{"compound": "cubic ordered KTa0.5Nb0.5O3", "space_group": "Fm-3m", "method": "LDA", "remark": "doubtful: it includes the strain energy of another functional's geometry", "ΔE_mix vs. Pm-3m KNbO3 and Pm-3m KTaO3 [meV per atom]": 0.361}
{"compound": "trigonal MnFeSe2", "space_group": "P-3m1", "method": "GGA-PBE", "formation enthalpy [eV/atom]": -0.22}
{"compound": "B32 LiGa", "method": "MS2", "average DOS within approximately ±0.4 eV of the Fermi level [states/eV per atom]": 0.197}
{"compound": "beta-Sn-type InSb", "system": "(100)-oriented surface, 11.9 Å film", "method": "GGA-PBE", "work function [eV]": 4.35, "measured": "InSb (F-43m): work function = 4.77 eV (300 K, photoelectric emission)"}